Calculated properties

FeAu$_3$Cu (space group C2/c, No. 15) by HSE06 (remark: doubtful: it includes the strain energy of another functional's geometry) -> formation energy -0.03 eV per atom
Au$_2$Sn$_2$Te$_3$ (space group Cmce, No. 64) by r2SCAN (remark: doubtful: it includes the strain energy of another functional's geometry) -> formation energy -0.13 eV per atom
MgHg2Zn3Se6 (space group Cm) by PET-OMAD-S (machine-learned potential) -> formation energy -0.59 eV per atom
AgCuIn$_4$ (space group C2/m, No. 12) by r2SCAN+SOC (remark: doubtful: it includes the strain energy of another functional's geometry) -> formation energy 0.01 eV per atom
Rb$_2$PbBr$_4$ (space group C2/m, No. 12) by PET-MAD-S 1.6 (machine-learned potential) (remark: doubtful: it relaxed to a cell whose proportions differ from the given one's by over 8%) -> formation energy -1.73 eV per atom
C$_8$H$_{24}$Cl$_2$CuN$_4$O$_8$ (space group P-1, No. 2) by TM (remark: doubtful: it includes the strain energy of another functional's geometry) -> formation energy -0.22 eV per atom
NbNi$_4$ (space group I4/m, No. 87) by LDA -> formation energy -0.25 eV per atom
GaBSi$_4$As$_2$ (space group I-4, No. 82) by LAK (remark: doubtful: it includes the strain energy of another functional's geometry) -> formation energy 0.04 eV per atom
CaAsP$_2$ (space group P-1, No. 2) by HSE06 -> formation energy -0.63 eV per atom
Ru$_2$CoSn (space group F-43m, No. 216) by PET-OMat-S (machine-learned potential) -> formation energy 0.26 eV per atom
Zr$_3$NbSe$_8$ (space group P-6m2, No. 187) by HSE06+D3(BJ) (remark: doubtful: it includes the strain energy of another functional's geometry) -> formation energy -1.25 eV per atom
Mg$_2$PdAu$_3$Zn$_{10}$ (space group Cm, No. 8) by PBEsol -> formation energy -0.23 eV per atom
Mo$_2$Co$_3$Al (space group P4/mmm, No. 123) by RPA@r2SCAN -> formation energy -0.10 eV per atom
EuAuBi (space group P63/mmc) by HSE06 (remark: doubtful: it includes the strain energy of another functional's geometry) -> formation energy -0.79 eV per atom
Cd2Pb4Se3S3 (space group P1) by PBEsol -> formation energy -0.51 eV per atom
GaCuSO (space group R3m, No. 160) by MACE-MPA-0 (machine-learned potential) -> formation energy -0.78 eV per atom
Ti2NbAl9 (space group C2/m) by LDA (remark: doubtful: it includes the strain energy of another functional's geometry) -> formation energy -0.42 eV per atom
LaOs2Cd2C (space group P4/mmm) by PBEsol -> formation energy 0.13 eV per atom
SrGe3Te4 (space group Pm) by rVV10 -> formation energy -0.48 eV per atom
SrBaHfVO6 (space group F-43m) by LDA (remark: doubtful: it includes the strain energy of another functional's geometry) -> formation energy -3.62 eV per atom
CaLaIr3Rh (space group R-3m) by HSE06 (remark: doubtful: it includes the strain energy of another functional's geometry) -> formation energy -0.66 eV per atom
FeSi (space group Pm-3m, No. 221) by LDA -> formation energy -0.69 eV per atom; vs expt.: FeSi (P213): formation enthalpy = -18.8 kcal/mol (293 K, aluminium solution calorimetry)
ordered Ge$_{0.5}$Si$_{0.5}$O$_2$ (space group F-43m, No. 216) by HSE06 -> formation energy -2.25 eV per atom
C$_3$H$_3$N$_7$S$_3$ (space group P-1, No. 2) by optB88-vdW (remark: doubtful: it includes the strain energy of another functional's geometry) -> formation energy 0.24 eV per atom